Computed values

the 3rd TS for Si-O cleavage with H2F3⁻(aq) as the etching species and the Si(OSiH3)(OH)F-OSiH3 cluster standing in for SiO2 (3 further explicit waters, etchant at 1 mol/L, associative path; at this point: Si-O breaks) was studied in B3LYP-D4/C-PCM, where its Si–O distance to the leaving group equals 2.272 angstrom and its magnitude of the unstable-mode frequency equals 155 cm⁻¹.

the intermediate in the aqueous cleavage of the Si-O bond of Si(OH)3-OB(OH)3⁻ (a cluster model of borosilicate glass) by HO2⁻ (keeping its O-O bond) (3 further explicit waters, etchant at 1 mol/L, associative path; at this point: adduct) was studied in B3LYP-D4/C-PCM (remark: continuum solvation is poor at so high a charge), where its Si–O distance to the leaving group equals 1.660 angstrom.

Within B3LYP-D4/C-PCM, the second transition state in the aqueous cleavage of the Si-O bond of Si(OSi(OH)3)(OH)2-OSi(OH)3 (a cluster model of SiO2) by water (helped by H3PO4) (3 further explicit waters, etchant at 1 mol/L, associative path; at this point: Si-O breaks and 2 H transfers) is found to have a Si–O distance to the leaving group of 1.956 angstrom and a magnitude of the unstable-mode frequency of 426 cm⁻¹.

Within B3LYP-D4/C-PCM, water-solvated Si(OH)3-OSi(OH)2F (before any attack on the bond shown by the dash) is found to have a Si–O distance to the leaving group of 1.629 angstrom.

the first saddle point along the reaction coordinate for Si–O cleavage by HF2⁻ in water (SiO2 modeled as a SiF3-OSi(OH)3 cluster) (6 further explicit waters, etchant at 1 mol/L, associative path; at this point: Si-F forms) was studied in B3LYP-D4/C-PCM, where its Si–O distance to the leaving group equals 1.589 angstrom, its magnitude of the unstable-mode frequency equals 101 cm⁻¹, its incipient Si–F bond length equals 2.316 angstrom and its angle θ between the incipient bond and the bond to the leaving group (LG) equals 82 deg.

the product complex of the gas-phase ligand exchange Ru(acac)2(CO)2 + SiH2I2 → Ru(acac)I(CO)2 + SiH2IOC(CH3)(CHC(CH3)(O)) (singlet; acac: acetylacetonate) was studied in ωB97X-D3(BJ), where its distance between the Si and O atoms that become bonded in the reaction equals 1.72 angstrom and its bond order (Mayer) of the Si–O bond formed on going from reactants to products equals 1.60.

the transition state of the gas-phase ligand exchange MoO2(acac)2 + SiH3N(CH3)2 → MoO2(N(CH3)2)(acac) + SiH3OC(CH3)(CHC(CH3)(O)) (singlet path, step 1 of 2; acac: acetylacetonate) was studied in ωB97X-D3(BJ), where its distance between the Si and O atoms that become bonded in the reaction equals 2.11 angstrom and its bond order (Mayer) of the Si–O bond formed on going from reactants to products equals 0.31.

Within B3LYP-D4/C-PCM, transition state 2 of the aqueous-phase SiF3-OSiH3 + H3PO4 reaction (Si–O scission, cluster model of SiO2) (2 further explicit waters, etchant at 1 mol/L, associative path; at this point: Si-O forms) is found to have a Si–O distance to the leaving group of 1.681 angstrom, a magnitude of the unstable-mode frequency of 79 cm⁻¹, an incipient Si–O bond length of 2.963 angstrom and an angle θ between the incipient bond and the bond to the leaving group (LG) of 72 deg.

Within ωB97X-D3(BJ), SiH(CH3)3 + CH3CH2OH → Si(CH3)3(OCH2CH3) + H2 (gas-phase protonolysis) is found to have a Si-O distance (new bond, first product) of 1.66 angstrom, a Si–O Mayer bond order in the first product (new bond) of 1.13, a Si Hirshfeld charge (first product) of 0.43 e, an interatomic distance for the second product's new H-H bond of 0.76 angstrom and a Mayer bond order (MBO) of the H–H bond formed in the second product of 1.00.

Within B3LYP-D4/C-PCM, the first saddle point along the reaction coordinate for Si–O cleavage by HF2⁻ in water (SiO2 modeled as a Si(OH)2F-OSi(OH)3 cluster) (4 further explicit waters, etchant at 1 mol/L, associative path; at this point: Si-F forms and H transfer) is found to have a Si–O distance to the leaving group of 1.623 angstrom, a magnitude of the unstable-mode frequency of 187 cm⁻¹, an incipient Si–F bond length of 2.252 angstrom and an angle θ between the incipient bond and the bond to the leaving group (LG) of 85 deg.